Calculated properties

Compound, Space group, System, Functional, Remark, Result
Zn₂CdHgTe₄, "P-4m2, No. 115", -, DFT (r2SCAN), -, min. optical phonon freq. at Γ (imag. as negative) 25.83 cm^-1; lattice thermal conductivity (κ_xx + κ_yy + κ_zz)/3 at 300 K 2.074 W m-1 K-1; lattice thermal conductivity κ_⊥ (normal to c) at 300 K 2.471 W m-1 K-1; orientation-averaged phonon thermal conductivity at 300 K for isotopically pure material 2.099 W m-1 K-1
Cs4ZnSb2, R-3m, on the lattice of Fr4ZnSb2, PET-MAD-S 1.6 (machine-learned potential), -, min. optical phonon freq. at Γ (imag. as negative) 26.26 cm^-1
Zr4InB2S, P-6m2, -, SevenNet-0 (machine-learned potential), without LO-TO splitting, ω_max(Γ) 438 cm^-1
Ba₂SeH₂, "I4/mmm, No. 139", -, WC, -, C13 22.65 GPa; C33 62.41 GPa; C44 15.14 GPa; VRH Poisson's ratio 0.289; polycrystalline longitudinal sound velocity 3.536 km s⁻¹; shear sound speed (polycrystalline) 1.926 km s⁻¹
tetragonal SiS₂, "I-42d, No. 122", +1.5% axial strain in the [110] direction, DFT (PBEsol), -, strain energy per atom 0.384 meV per atom; longitudinal stress in uniaxial tension (+) or compression (−) 0.385 GPa
PbSrS₂, "P4/mmm, No. 123", -, DFT (PBEsol), -, min. optical phonon freq. at Γ (imag. as negative) 51.33 cm^-1
WNbSi, "Fmmm, No. 69", with the lattice vectors of HfWSi, DFT (r2SCAN), -, density of states within about 0.2 eV of the Fermi energy 0.775 states/eV per atom; isotropically averaged Drude plasma energy 4.108 eV; direction-averaged ρλ 11.85 10⁻¹⁶ Ω m²
Ti3CuAl2, P3m1, -, DFT (r2SCAN), -, ρ_calc 4.540 g/cm³; average nearest-neighbor distance ⟨d_NN⟩ 2.733 Å; unit-cell parameter a 2.894 Å; unit-cell edge length c 13.17 Å; mean bond length between the Ti site and its 12 nearest neighbours 2.827 Å
Ga₂In₅Sb₃As₄, "R3m, No. 160", -3.6% axial strain in the [0001] direction, BEEF-vdW, -, min. optical phonon freq. at Γ (imag. as negative) 22.15 cm^-1
Mo₂TaS₅Se, "P3m1, No. 156", -, DFT (r2SCAN), -, density of states within about 0.2 eV of the Fermi energy 0.266 states/eV per atom
GaInSeTe, "P3m1, No. 156", "(0001) biaxial strain, ε = -0.5%", r²SCAN+D4+SOC, -, strain energy per atom 0.401 meV per atom; mean in-plane stress (negative in compression) -0.435 GPa
MgYAlSn2, P3m1, on the lattice of MgYAlGe2, DFT (r2SCAN), -, average nearest-neighbor distance ⟨d_NN⟩ 2.695 Å; mean bond length between the Sn site and its 7 nearest neighbours 2.781 Å
γ′-GaNi₃, -, -, PET-OMat-S (machine-learned potential), -, min. optical phonon freq. at Γ (imag. as negative) 175.8 cm^-1
VMo, Pm-3m, -, DFT (PBEsol), -, E_f -0.13 eV atom⁻¹
Mn₂DyGeSi, "I4mm, No. 107", with the lattice vectors of LaMn₂GeSi, PBEsol+U, "doubtful: the run may have ended in a false, metastable or unconverged electronic or spin state", net spin moment 1.72 μB/atom
SC16 GaAs, Pa-3, +0.75% biaxial strain in the (111) plane, DFT (r2SCAN), -, strain energy per atom 1.075 meV per atom; mean in-plane stress (negative in compression) 1.094 GPa
In2Ga3AsSb4, Imm2, -, DFT (PBEsol), -, bulk modulus B_0 50 GPa
HgP₂, "P6₃/mmc, No. 194", -, DFT (LDA), without LO-TO splitting, ω_max(Γ) 504 cm^-1
AuAgPt₂Zr₈, "I4/mmm, No. 139", "(100) biaxial strain, ε = -1.6%", EAM (force field), -, min. optical phonon freq. at Γ (imag. as negative) 47.09 cm^-1
LuBiO4, P2/c, -, DFT (PBEsol), -, min. optical phonon freq. at Γ (imag. as negative) 39.20 cm^-1
PbSn₂O₆, "Cm, No. 8", -, N12, -, direction-averaged hole mass m_h (harmonic mean) 2.660 mₑ; ΔE_mix vs. C2/m PbO₂ and C2/m SnO₂ 9.834 meV per atom
Ge₃S₅Se, "Cm, No. 8", -, optB88-vdW, -, atomic volume 20.9 A^3/atom
CdZnK₂STe₂, "Cm, No. 8", -, DFT (r2SCAN), -, static k value 11.1
ZrZnF₆, "R-3, No. 148", "uniaxial ε_[0001] = +1.6%, ε_⊥ = 0", DFT (PBEsol), -, theoretical minimum vertical band gap 6.331 eV